crystal  symmetry  system  theory  quadrupole coupling eQVzz/h of ⁷³Ge [MHz]  net spin on the atom (in its Voronoi cell) [electrons]
rutile GeO2  P42/mnm  As on Ge's site next to a vacancy of Ge, charge -2, spin 1/2, about C1 symmetry, nucleus: Ge with 6 O at 1.87 to 1.92 Å, 1.92 Å from the atom with the most spin  r2SCAN on HSE06 geometries  11.6  -0.009